First-principles data

r2SCAN+D3(BJ) run on Li7TaO6 (space group R3) finished: theoretical lowest direct band-gap energy E_dir = 5.239 eV
Stillinger-Weber (force field) run on HgZn3Se2Te2 (space group R3m) finished: volume per atom = 26.6 Å^3/atom
r²SCAN run on titanium disulphide (space group I41/amd) finished: ρ_calc = 3.089 g/cm³, average distance from each atom to its closest neighbor = 2.387 Å, lattice constant a = 4.827 Å, unit-cell parameter c = 10.34 Å, average distance from the S site to its 3 nearest neighbors = 2.410 Å; vs experiment: TiS2 (C6, P-3m1): density = 3.27 g/cm³
r²SCAN run on MgHgSi2As4 (space group I-4) finished: elastic constant C13 = 53.94 GPa, elastic constant C33 = 87.17 GPa, elastic constant C44 = 46.15 GPa, νH = 0.286, longitudinal acoustic velocity (polycrystalline average) = 4.701 km/s, vt (polycrystal) = 2.574 km/s
rVV10 run on Fe6Co4NiPd (space group C2/m) finished: electronic density of states near the Fermi level (within about 0.4 eV) = 0.990 states/eV per atom, spin polarization near the Fermi level = -60.70 %, largest atomic spin magnetic moment = 2.699 Bohr magnetons
MACE-MPA-0 (machine-learned potential) run on Ca2PdAl3 (space group R-3m) finished: compression modulus = 66 GPa
WC run on NaInSTe (space group Cc) finished: theoretical bandgap = 1.47 eV
GGA-PBEsol run on Pt2AuCu2 (space group C2/m) finished: vt (polycrystal) = 1.708 km/s, elastic-constant Debye temperature TD = 238.0 K